{"formula": "HF-treated amorphous HfO2 (bare before treatment, 15.1 HF/nm² adsorbed)", "case": "1.20 nm² supercell", "xc": "r2SCAN+rVV10", "remark": "a rebuilt layer, which a real surface needn't reach; from a provisional projection; one patch of a glass that a learned potential made", "back-bond strength as mean ICOHP before modification, O–Hf bonds that stay intact at surface O bonding to 1 added H [eV]": -5.47, "mean ICOHP of the intact O–Hf back bonds after modification, for surface O bonded to 1 added H [eV]": -4.00}